A complex of a C self-interstitial and a C self-interstitial in 4H-SiC (net spin 0 μB at charge +2 and 1 μB at charge +1) was studied in HISS + one-dimensional multiphonon theory with HSE06 coupling (remark: from an extrapolated curve; other routes probably dominate; such values missed their lab check badly, and real capture can be far faster), where its direct multiphonon capture cross-section at 300 K (electron capture at charge +2) equals 8.1e-23 cm².
Ga-site Rh in zincblende GaAs (net spin 1 μB at charge +1 and 2 μB at charge 0) was studied in HISS + one-dimensional multiphonon theory with HSE06 coupling (remark: the spin is unsure; from an extrapolated curve; such values missed their lab check badly, and real capture can be far faster), where its direct multiphonon capture cross-section at 300 K (hole capture at charge 0) equals 3.7e-15 cm².
A complex of Hf-site Ca and an interstitial H atom in m-HfO2 (net spin 1 μB at charge 0 and 0 μB at charge -1) was studied in DD-r2SCAN + one-dimensional multiphonon theory with HSE06 coupling (remark: one charge is never the lowest (negative U); the host also self-traps holes; from an extrapolated curve; near or past the s-wave limit, so it only shows fast capture; such values missed their lab check badly, and real capture can be far faster), where its direct multiphonon capture cross-section at 300 K (hole capture at charge -1) equals 1.5e-12 cm².